With vdW-DF3-opt2, we obtain for A15 Nb₃Sb (+2.4% equibiaxial strain in (110)) a density of electronic states g(E) within roughly 0.2 eV on either side of the Fermi level of 0.599 states/eV per atom, an E(ε) − E(0) of 18.07 meV atom⁻¹ and a direction-averaged in-plane stress σip (positive for tension) of 6.441 GPa.
Calculations on Ta3Si (space group Pm-3m) with rSCAN yield a density of electronic states g(E) within roughly 0.2 eV on either side of the Fermi level of 0.894 states/eV per atom and an avg. Fermi velocity vF of 3.187 10⁵ m/s.